{"compound": "Zr3Te2S", "space_group": "R32, #155", "system": "-0.8% biaxial strain in the (0001) plane", "method": "PET-OMat-S (machine-learned potential)", "energy relative to the unstrained structure [meV atom⁻¹]": 1.349, "direction-averaged in-plane stress σip (positive for tension) [GPa]": -1.236}
{"compound": "In4Sb3P", "space_group": "P-43m, #215", "system": "-0.75% uniaxial strain along [110]", "method": "DFT-LDA", "energy relative to the unstrained structure [meV atom⁻¹]": 0.298, "uniaxial stress (tension positive) [GPa]": -0.441}
{"compound": "HfZr2TiN4", "space_group": "Cmme, #67", "method": "BLYP", "electronic DOS in a window of about ±0.4 eV centered on the Fermi energy [states/eV per atom]": 0.395, "energy relative to the ordered I4/mmm structure [meV atom⁻¹]": -4.959}
{"compound": "Ge2PBr", "system": "2D sheet", "method": "r2SCAN meta-GGA", "remark": "doubtful: the k-points may have missed a band edge, or a crossing of bands", "EA [eV]": 4.15}
{"compound": "LaYLu2O6", "space_group": "Pm, #6", "method": "DFT (PBE)", "formation enthalpy [eV atom⁻¹]": -3.45}
{"compound": "Co4FePt3", "space_group": "I4/mmm, #139", "system": "+3% biaxial strain in the (001) plane", "method": "PET-OMat-S (machine-learned potential)", "volume per atom [Å^3/atom]": 13.3}
{"compound": "MgSnZn2O4", "space_group": "Pm", "method": "HSE06@PBE", "calculated smallest valence-to-conduction band gap at the same k-point [eV]": 2.370}
{"compound": "Hg3Zn3SeTe5", "space_group": "P3m1, #156", "system": "+1.5% biaxial strain in the (0001) plane, other dimensions held", "method": "r2SCAN meta-GGA", "energy relative to the unstrained structure [meV atom⁻¹]": 4.105, "direction-averaged in-plane stress σip (positive for tension) [GPa]": 1.422}